{"compound": "orthorhombic CuTe", "method": "r2SCAN+rVV10", "remark": "doubtful", "N(E) within ~0.2 eV of E_F [states/eV per atom]": 0.332}
{"compound": "ThOsH6", "space_group": "R-3m", "method": "HSE06", "elastic stiffness constant C13 [GPa]": 62.40, "elastic stiffness constant C33 [GPa]": 163.2, "elastic stiffness constant C44 [GPa]": 52.78, "isotropic Poisson ratio (VRH)": 0.253, "longitudinal sound velocity v_l (polycrystalline) [km/s]": 4.366, "shear sound speed (polycrystalline) [km/s]": 2.510}
{"compound": "CaAg2Ge2", "space_group": "I4/mmm", "system": "+1% uniaxial strain along [110]", "method": "HSE06", "N(E) within ~0.2 eV of E_F [states/eV per atom]": 0.263, "E(ε) − E(0) [meV per atom]": 0.266, "uniaxial stress σ (positive in tension) [GPa]": 0.604}
{"compound": "KAuS2", "space_group": "P4/mbm", "method": "PBEsol", "ε(0)": 10}
{"compound": "ZnTe", "space_group": "Pmmn", "lab value": "ZnTe (F-43m): band gap = 2.26 eV (298 K)", "method": "r2SCAN", "calculated lowest direct band-gap energy E_dir [eV]": 1.728}
{"compound": "Ba2P", "space_group": "I4/mmm", "method": "PET-MAD-S 1.6 (machine-learned potential)", "heat of formation [eV per atom]": -1.0}
{"compound": "BaSrSc4S4Se4", "space_group": "C222", "method": "vdW-DF3-opt1", "harmonic average of the effective mass of holes over crystal directions [mₑ]": 1.633}
{"compound": "Zn2InN", "space_group": "P63/mmc", "method": "PBEsol", "minimum optical phonon frequency ω_min at the Γ point (imaginary modes negative) [cm^-1]": -34.78}
{"compound": "ScCo3B", "space_group": "Pm-3m", "method": "r2SCAN", "D_calc [g/cm^3]": 6.892, "average nearest-neighbour interatomic distance [Å]": 2.072, "a-axis length [Å]": 3.827, "mean distance d_avg of the 12 nearest atoms from the Sc site [Å]": 2.706}
{"compound": "BeS", "space_group": "P63/mmc", "method": "MACE-MPA-0+D3(BJ) (machine-learned potential)", "volume [Å^3/atom]": 12}
{"compound": "Lu2CuAl3", "space_group": "P3m1", "method": "rev-vdW-DF2", "heat of formation [eV per atom]": -0.4}
{"compound": "NaAl2S3I", "space_group": "Cm", "method": "r2SCAN", "remark": "doubtful", "electron band mass [mₑ]": 0.42}